DFT results

When the point defect Pb(In) (10-fold site) in RhIn5 (I4/mcm, tetragonal) (1 out of 20) is calculated with hybrid DFT (HSE06) (remark: doubtful), the density of states within about 0.4 eV of the Fermi level is 0.345 states/eV per atom.
When P substituting for Se in Pd3Tl2Se2 (R-3m) (1 in 8) is calculated with DFT (PBEsol), the substitution energy is 0.38 eV.
When Nb2RhCo2 (P4/mbm) is calculated with DFT (PBEsol) (remark: without LO-TO splitting), the highest zone-center phonon frequency is 325 cm⁻¹.
When the neutral point defect V(Mg) (site 1 of 2) in Ba2Mg2Sb3 (P-1, triclinic) (supercell size: 28 atoms) is calculated with DFT-LDA (remark: doubtful: the moment doesn't fit the electron count, so bands are partly filled on this k-mesh), the net spin moment of the cell is 0.847 μB and the largest spin moment on one atom is 0.249 μB.